First-principles data

According to hybrid DFT (HSE06), tetragonal KH4Cl5 (I4_1md) has a theoretical VBM–CBM gap of 6.8 eV.